At the HSE06 level, a Si dangling bond (backed by three Si, a centre of the Pb family) with B in place of the Si near the interface of Si4O5N2 on Si(001) (0.9 Å into the Si from interface 1) (remark: one site in one model; not checked against measurements) shows a passivation reaction energy (negative if exothermic) exchanging atoms with α-rhombohedral B and Si (Fermi level at mid-gap of Si) of 0.48 eV.